First-principles data

Q: What does RPBE on r2SCAN geometries give for a Sn substitutional on Ti in cubic TiC (space group Fm-3m) (remark: not checked against measurements)?
A: The Sn impurity formation energy, referenced to bulk Sn and bulk Ti is 6.38 eV.

Q: What does r2SCAN give for an In atom (bonded to 6 O; 2.89 Å from the defect) at interstitial H (charge -1; as H on metal; nearest metals In at 1.9 Å, In at 2.0 Å, In at 2.7 Å, In at 2.9 Å and In at 3.5 Å) in amorphous In-Ga-Zn-O (In:Ga:Zn = 4:1:1) (remark: such values missed their lab check, which had only other elements; a learned potential made the glass; usually not the lowest form at this charge)?
A: The ¹¹⁵In C_Q is -215 MHz and the η (EFG) is 0.79.

Task: estimate the harmonic transition-state theory on RPBE//rev-vdW-DF2 result for the reaction Al(Me-amd)I2* → AlI2* + Me-amd* on Al/Cu-terminated η2-CuAl(001) (axes b < c < a) (Me-amd: N,N'-dimethylacetamidinate).
Answer: log10 of the forward rate constant in s⁻¹ at 200 °C 11.2, log10 of the forward rate constant in s⁻¹ at 300 °C 11.7, log10 of the forward rate constant in s⁻¹ at 400 °C 12.0, 300 °C reverse rate constant per site at unit coverages, log10(k/s⁻¹) 8.0 and log10 of the reactive sticking coefficient at 300 °C -4.5

Task: estimate the DD-RSH-CAM result for Mn in an interstitial position in cubic Al8SbAs7 (space group F-43m) (ordered alloy) (remark: a lower state may be missing; a further charge may be stable; this method missed its lab check).
Answer: q_max (stable charge states) 2 e and q_min (lowest stable charge state) 0.00 e

Q: What does RPBE give for Ti diffusion along the coincidence interface of Ru(0001) with Al-terminated α-Al2O3(0001) (matched at 3:1 surface cells, rotated by 30°, Al2O3 strained by -1.6% and -1.6%) (remark: the same calculation in r2SCAN missed its lab check; an idealized interface; the cell's two interfaces act on each other across the thin layer)?
A: The migration energy of the substitutional titanium–ruthenium vacancy complex along [2-1-10] is 1.95 eV, the migration energy of the substitutional titanium–ruthenium vacancy complex along [01-10] is 1.95 eV, the migration activation energy Em of interstitial(cy) Ti parallel to [2-1-10] is 1.33 eV and the migration activation energy Em of interstitial(cy) Ti parallel to [01-10] is 1.33 eV.

Q: What does DD-r2SCAN give for C on Al's site in wurtzite AlN (space group P63mc) (net spin 0 μB at charge -1 and 1 μB at charge -2, in a metastable form at charge -1) (remark: it has rearranged away from the named sites; one charge is never the lowest (negative U); other motions may carry the capture; one vibration describes it poorly; from an extrapolated curve; such barriers missed their lab check, and real ones can be far lower)?
A: The Marcus-theory energy barrier to hole capture, initial charge -2 is 1.06 eV.

Q: What does r2SCAN+rVV10 give for NH2 on wurtzite ZnO(0001) fluorinated with 5.6 nm⁻² bridging F (intact molecule, surface coverage 0.92 nm^-2) (remark: the gap nearly closes, so it's sensitive to the cell and method; the slab has an unscreened polarization field)?
A: The surface distortion energy is 0.99 eV, the deformation energy of the adsorbate is 0.01 eV, the interaction energy between the deformed adsorbate and the deformed surface is -2.12 eV, the nonlocal dispersion contribution to the adsorption energy is -0.14 eV, the ΔZPE_ads is 0.18 eV and the harmonic wavenumber of the highest-frequency adsorbate mode is 3499 cm⁻¹.

Q: What does r2SCAN+rVV10 give for a supported Rh_5 cluster on bare IrO2(110) (most stable cluster geometry obtained, surface reaction not included) (remark: this method missed its lab check; the thin slab distorts)?
A: The Eb/n relative to isolated adatoms (positive = attractive) is 0.82 eV, the per-atom energy with the bulk metal as zero is 1.01 eV, the average binding energy per atom of the supported cluster, free-atom reference (positive = bound) is 4.77 eV and the energy cost of dividing into two surface-bound clusters with 3 and 2 atoms is 1.52 eV.

Q: What does optB86b-vdW give for two MoSSe layers stacked halfway between AbA BcB and AbA CaC, the top one Se-Mo-S and the bottom one S-Mo-Se from below (ε_biaxial = +4%, registry given bottom first, anions in caps) (remark: not checked against measurements; sensitive to the choice of valence shells)?
A: The ΔE relative to AbA BcB stacking is 17.97 meV per unit cell and the interlayer separation measured between the facing planes of atoms is 3.268 Å.

Task: estimate the ωB97M-V/C-PCM//B3LYP-D4 result for aqueous Cd-S scission with HCl as the etching species (Cd(OH)(H2O)2-SH cluster for CdS) (reactants plus 3 explicit H2O, preformed etchant complex conc. 1 M, incoming group attaches to the metal first) (remark: this method missed its lab check; the metal has fewer neighbors than in many solids, so may react far more easily than its film; the metal may hold too few waters; ωB97M-V's barriers on metals are below measured ones).
Answer: largest free energy barrier at 25 °C measured from the reactants or any preceding minimum 54.1 kJ mol⁻¹ and log₁₀(k_TST/s⁻¹) per bond (25 °C, [preassociated etchant] = 1 M) 3.3

Task: estimate the rev-vdW-DF2 result for Ni(CH3C(CH2)CH3)Cl adsorbed on Al-terminated Ni2Al3(10-11) (remark: some starts fell apart, so it may be short-lived).
Answer: d(Ni_ads–Al_surf), shortest 2.35 Å, d(C_ads–Al_surf), shortest 2.51 Å, d(Cl_ads–Al_surf), shortest 2.30 Å, longest nickel-carbon bond length in the adsorbate 2.07 Å, largest C-C bond length inside the adsorbate 1.51 Å and internal Ni-Cl bond length of the adsorbate 2.32 Å

Task: estimate the RPBE//r2SCAN+rVV10 result for the etch reaction LaCl3(s) + HNMe2(g) → LaCl2(NMe2)(g) + HCl(g) of LaCl3 bulk phase (space group P63/m) (remark: only r2SCAN+rVV10 has a lab check's verdict).
Answer: total reaction energy per atom removed 2.76 eV

Task: estimate the r2SCAN result for germanium at the coincidence-lattice interface of molybdenum (110) with the (0001) face of β-phase Si3N4 (solute at an Mo site, 1.2 Å from the interface plane, 1.05 nm² of interface per solute atom, matching 15:2 surface unit cells, rotated 19.5°, Si3N4 at 3.6% and 1.5% strain) (remark: not checked against measurements; an idealized interface, with no sites tried inside the Si3N4).
Answer: solute segregation energy, referenced to a substitutional site in bulk Mo (negative values favour segregation) -0.65 eV

Task: estimate the ωB97M-V/SMD//B3LYP-D4 result for the fourth transition state in the aqueous oxidation of the Si-Si bond of SiF3-SiF3 (a cluster model of silicon) by H2O2 (3 further explicit waters, etchant at 1 mol/L, multistep oxidation; at this point: Si-O forms and H transfer).
Answer: bond order (Wiberg) of the Si–Si linkage to the departing fragment 0.80, charge of the central Si in Knizia's intrinsic atomic orbital scheme 1.61 e, leaving Si atom charge (IAO) 1.55 e and WBI(Si–O, forming) 0.12

Task: estimate the BEEF-vdW on rev-vdW-DF2 geometries result for an ordered monolayer of the aminosilane C15H36N2Si (O-H* + R-SiMe2(NMe2) → O-SiMe2R* + HNMe2, R = 11-aminoundecyl) on fully OH-capped 4H-SiC(0001) surface, one OH per topmost Si (3.05 molecules per square nanometre, with 1 in the computational cell) (remark: this kind of calculation missed its lab check; on the hexagonally stacked one of this polytype's two terraces; such changes were mostly too negative; the uncoated slab has two close forms, which differ in work function).
Answer: coating-induced vacuum level shift without band bending -0.55 eV

Q: What does LDA on r2SCAN+rVV10 geometries give for a free-standing (111) slab of polar orthorhombic (Pca21) Hf0.5Zr0.5O2 with 5 cation layers (polarization along c, alternating Hf and Zr planes, 2 F⁻ adsorbed on the positive surface and as many O replaced by F on the negative surface per 45 Å² cell) (remark: not checked against measurements; includes the effect of the field from its faces' net charge)?
A: The slab excess energy over the bulk crystal and isolated HF and H2O at 0 K, divided by the combined area of both faces is 0.497 J/m2 and the E − E_ref (ref.: bulk monoclinic P21/c with isolated HF and H2O at 0 K) is 184.0 meV per cation.